Computed values

| compound | space group | functional | volume per atom [Å³ per atom] |
|---|---|---|---|
| RhSr₃N₃ | P6₃/m | r2SCAN meta-GGA | 19.3 |
| SnGe₃S₂Se₂ | Cm | PET-OMat-S (machine-learned potential) | 23.7 |